| compound | case | method | remark | result |
|---|---|---|---|---|
| S in place of one Co atom 2.1 Å below the Al/Co-terminated CoAl(110) surface | S relaxes off the site | rev-vdW-DF2 | metastable, as a structure with a displaced host atom lies lower | perpendicular height of sulfur measured from the outermost atoms of the clean surface -1.22 Å; displacement Δr of S from its nominal lattice site 1.13 Å; minimum S–Co interatomic distance 2.23 Å; minimum S–Al interatomic distance 2.36 Å; Bader charge on S -1.32 e; maximum atomic displacement d_max in the host 0.94 Å |
| alpha-quartz SiO2 | fluorine–hafnium defect pair (F_i–Hf_Si), N↑ − N↓ equivalent to 1 μB at q = 0 and 0 μB at q = -1, higher-lying local minimum at q = -1 | HSE06 | - | generalised configuration coordinate offset ΔQ between the 0 and -1 charge states 3.83 amu^½ Å; largest atomic displacement between the 0 and -1 charge states 0.27 Å |
| polar orthorhombic (Pca21) Hf0.5Zr0.5O2 with uncompensated vacancies on 1.56% of the O sites | (111) film at 0% biaxial strain, one quasi-random Hf16Zr16O63 cell, lowest unconstrained path found for polarization reversal in 32 formula units | r2SCAN+rVV10 | - | V/N_cation at the transition state 33.54 Å³; calculated band-gap energy (at the transition state) 1.65 eV |
| wurtzite-structured Al0.86B0.14N(0001) thin film with ruthenium (0001) top and bottom electrodes shorted together | 8 cation planes thick, ordered alloy with zigzag chains of the rarer cation, hcp Ru strained to fit the film, single domain, at the interface that the polarization points away from | r2SCAN+rVV10 | not checked against measurements; an interface reacted | interfacial separation (outermost film cations to first electrode plane) 2.62 Å; corrugation of the electrode plane nearest the film 0.23 Å; Bader charge summed over the near half of the electrode, per interface area 3.04 e/nm²; average net charge on the film's outermost nitrogen atoms from Bader analysis -2.06 e; height of the film's outermost N atom relative to its last cation plane 1.02 Å |
| 4H-SiC | magnesium–boron defect pair (Mg_Si–B_Si), 4H polytype, charge 0, C1 symmetry, local vibrational mode: the highest of 3, mostly of atoms other than the defect's B, in a phonon gap | r2SCAN | its lab check passed, but had no case like this; the ground state's spin is unsure | change in harmonic wavenumber when the defect's boron-11 atom is replaced by boron-10 2.9 cm-1 |
| gaseous Si(OH)2(OMe) | name: dihydroxo(methoxo)silicon | G0W0@ωB97X-D3(BJ)//ωB97X-D3(BJ) | not checked against measurements | vertical ionization energy from occupied level 1 (counted from the HOMO, degenerate levels as one) 8.2 eV; vertical ionization energy from occupied level 2 (counted from the HOMO, degenerate levels as one) 11.3 eV; vertical ionization energy from occupied level 3 (counted from the HOMO, degenerate levels as one) 11.5 eV; vertical ionization energy from occupied level 4 (counted from the HOMO, degenerate levels as one) 12.1 eV; vertical ionization energy from occupied level 5 (counted from the HOMO, degenerate levels as one) 12.5 eV; vertical ionization energy from occupied level 6 (counted from the HOMO, degenerate levels as one) 12.8 eV |
| insertion reaction RuCl4 + SiH2 → Ru(SiH2Cl)Cl3 in the gas phase | - | ωB97X-D3(BJ) | a ground state's spin is unsure | length of the reacting Ru–Cl bond in the first reactant 2.16 Å; MBO(Ru–Cl) for the reacting bond in the first reactant 1.10; net charge on the Ru atom in reactant 1 by Hirshfeld partitioning 0.51 e |
| first intermediate of Si-Ge bond rupture by H2O aided by NH3 in SiH(GeH3)(OH)-GeH3 (cluster representation of SiGe) in water | 3 further explicit waters, etchant at 1 mol/L, associative path; at this point: adduct | ωB97M-V/SMD//B3LYP-D4 | - | Wiberg bond order between the central Si and the leaving Ge 0.68; central Si atomic charge (IAO) 0.99 e; charge of the departing Ge atom in the intrinsic atomic orbital basis -0.06 e |
| product complex (PC) for HfF4 + HBr → HfBrF3 + HF (protolysis, gas phase) | multiplicity = 1 | ωB97X-D3(BJ) | - | H–F separation for the bond created by the reaction 0.95 Å; H–F Mayer BO (bond made in the reaction) 0.88 |
| ZnO | manganese incorporated on the zinc sublattice, charge state 0, 5 unpaired spins, defect concentration 1e20 cm⁻³ | HSE06 (partly with r2SCAN force constants) + T-matrix and Boltzmann transport | the same calculation in r2SCAN missed its lab check; leaves out scattering by the defect's spin or reorientation | 300 K lattice thermal conductivity k⊥c 52.1 W/mK; lattice thermal conductivity along the c axis at 300 K 53.6 W/mK |
| amorphous oxide with a metal composition of In:Ga:Zn = 1:4:1 | In atom (bonded to 5 O; to 6 O without the defect; 2.72 Å from the defect) at an O vacancy holding two H (charge +2; as one H on metal and a hydroxyl; the missing O was bonded to 1 In, 1 Ga and 1 Zn; nearest metals Ga at 2.1 Å, Zn at 2.2 Å, In at 2.7 Å, Ga at 2.8 Å and Zn at 3.1 Å) | r2SCAN | such values missed their lab check, which had only other elements; a learned potential made the glass | QCC C_Q for In-115 204 MHz; ηQ 0.65 |
| corundum (Al2O3) | nitrogen–hafnium defect pair (N_O–Hf_Al), charge 0, atom: Al with 1 N at 1.84 Å and 5 O at 1.87 to 2.01 Å, 1.8 Å from the defect | r2SCAN ΔSCF | such values missed their lab check, which had only other elements | Al 2p core-electron binding energy shift (ΔCEBE) relative to the pristine lattice -0.62 eV; initial-state Al 2p binding-energy shift with respect to the pristine crystal -0.48 eV; screening contribution to the Al 2p binding-energy shift with respect to the pristine crystal -0.14 eV |